DFT results

Calculations on an iridium dopant on a molybdenum site in Mo2Ga2C (P6_3/mmc) (1 in 16) with r²SCAN yield a lattice parameter a of 3.034 Å, a lattice constant c of 18.03 Å, an average bond length at the dopant site (3 nearest neighbors) of 2.281 Å and a change in average atomic volume of -0.307 %.

Calculations on the (110) surface of AuGa (Pnma) (6.2 Å film) with SG4 (remark: doubtful: it includes the strain energy of another functional's geometry) yield a γ_surf of 0.97 J/m2.

Calculations on lutetium titanate (C2/m) with r2SCAN+D3(BJ) yield a calculated width of the largest electronic gap close to EF of 4.130 eV and a calculated ε(lowest unoccupied) − ε(highest occupied) of 4.130 eV.

Calculations on the (110) surface of AgCu3 (P4/mmm) (11.4 Å film) with GGA-PBEsol (remark: doubtful) yield a DOS within ~0.2 eV of EF of 0.371 states/eV per atom.

Calculations on VAl5 (P6_322) with GGA-PBEsol yield a minimum optical phonon frequency ω_min at the Γ point (imaginary modes negative) of 148.3 cm⁻¹.

Calculations on AuCu3Al2 (C2/c) with GGA-PBEsol yield a DOS within ~0.4 eV of EF of 0.212 states/eV per atom.

With GGA-PBEsol, we obtain for Hg3ZnTe4 (I-42m) a calculated energy band gap of 0.00 eV.

With rev-vdW-DF2, we obtain for a barium dopant on a potassium site in RbKMg2H6 (P4/mmm) (1 in 4) (remark: doubtful: it includes the strain energy of another functional's geometry) a substitution energy E_sub of -0.04 eV.

With PET-MAD-S 1.6 (machine-learned potential), we obtain for Si2PN (P2/m) a cell volume per atom of 16.4 Å³ per atom.

With HSEsol, we obtain for a (0001) film of germanium nitride (about 8 Å thick, with Sb for the outermost N) an electron affinity χ of 4.39 eV.

Calculations on the (010) surface of Ca3Mg2In2 (Immm) (10.0 Å film) with HSE yield a DOS within ~0.2 eV of EF of 0.649 states/eV per atom.

Calculations on the (110) surface of Pb2Sn4S3Se3 (P2/m) (7.2 Å film) with r2SCAN+rVV10 yield an electron affinity χ of 4.36 eV.

With LDA, we obtain for K2PtI2Br2 (Cmmm) (remark: doubtful: it includes the strain energy of another functional's geometry) an E_form of -1.26 eV/atom.

With HSE, we obtain for the (11-20) surface of potassium hexafluoroarsenate (R-3m) (3.7 Å film) a calculated lowest direct bandgap of 8.628 eV.

With r²SCAN, we obtain for CaZn (Cmcm) a DOS within ~0.4 eV of EF of 0.718 states/eV per atom.

With EV93, we obtain for the (010) surface of Li2NiO3 (C2/m) (4.2 Å film) a net spin moment of 0.36 μ_B/atom.

With r²SCAN, we obtain for neutral interstitial hydrogen in CuInSn (R-3m) (24-atom cell) a DOS within ~0.4 eV of EF of 0.322 states/eV per atom.

Calculations on Ge2O3 (R-3) with mBEEF yield an average electron effective mass of 1.32 m_0.

Measurements on undoped Al2Te3 (phase not stated) find a band gap of 2.5 eV. With HSE, we obtain for Si substituting for Al in Al2Te3 (I41md) (1 in 12) (remark: doubtful: a hybrid seldom loses a moment, so this one has probably kept a false state from its start) a calculated width of the largest electronic gap close to EF of 1.217 eV, a calculated ε(lowest unoccupied) − ε(highest occupied) of 0.000 eV, a total magnetic moment per cell of 0.000 μB and a maximum spin magnetic moment on a single atom of 0.000 μB.

Calculations on a chlorine dopant on a sulfur site in Lu2S2Te (Immm) (1 in 10) with r²SCAN yield a substitution energy E_sub of 1.03 eV.

Calculations on the (100) surface of YHf2Zr3N6 (C2/m) (6.9 Å film) with HISS yield a vacuum work function of 2.12 eV.

With HSE, we obtain for the (10-10) surface of Fe7GaAl4 (P-3m1) (3.5 Å film) a vacuum work function of 4.19 eV.

Calculations on a magnesium dopant on a sodium site in K3NaCu2As2 (Pm) (1 in 4) with r2SCAN+rVV10+SOC (remark: doubtful: it includes the strain energy of another functional's geometry) yield a substitution energy E_sub of 1.00 eV.

Calculations on La4AuBr5 (C2/m) with PET-OMat-S (machine-learned potential) yield a VRH shear modulus G of 9.54 GPa, a polycrystalline Young's modulus (Hill) of 24.29 GPa, an isotropic Poisson ratio (VRH) of 0.273, a polycrystalline P-wave velocity of 2.370 km/s, an isotropic aggregate VS of 1.325 km/s and a Debye characteristic temperature from elastic data of 134.0 K.

With r2SCAN+SOC, we obtain for a barium dopant on an yttrium site (15-fold site) in Mn5Si3-type Y5Si3 (1 in 20) a DOS within ~0.4 eV of EF of 0.586 states/eV per atom.

With r²SCAN, we obtain for Sr2Al3 (Cmcm) a crystallographic density Dx of 2.863 g/cm3, an average nearest-neighbor distance of 2.971 Å, a lattice parameter a of 4.519 Å, a length of lattice vector b of 28.64 Å, a lattice constant c of 4.591 Å and a mean bond length at the Al site for 2-fold coordination of 2.670 Å.

With r²SCAN, we obtain for a titanium dopant on a molybdenum site in VMo2CrN4 (P-6m2) (1 in 8) a DOS within ~0.4 eV of EF of 0.447 states/eV per atom.

With HSE, we obtain for a gallium dopant on an aluminum site in MgLa3Al2 (P4/mmm) (1 in 8) (remark: doubtful: it includes the strain energy of another functional's geometry) a substitution energy E_sub of -0.36 eV.

With HSE, we obtain for the (111) surface of Sc6Al2O (Fm-3m) (20.2 Å film) (remark: doubtful: it includes the strain energy of another functional's geometry) a γ_surf of 1.33 J/m2.

With LDA, we obtain for the (10-10) surface of CrNi5 (P-62m) (14.7 Å film) a net spin moment of 0.09 μ_B/atom.

With r2SCAN+rVV10, we obtain for a neutral magnesium-site vacancy in MgY2GeO6 (R-3) (40-atom cell) a total magnetic moment per cell of 2 μB and a maximum spin magnetic moment on a single atom of 0.189 μB.

Calculations on a neutral aluminum-on-gallium antisite defect (site 1 of 2) in Ga2Al5As7 (R3m) (42-atom cell, from the pure elements) with HSE (remark: doubtful: it includes the strain energy of another functional's geometry) yield an E_form of -0.32 eV.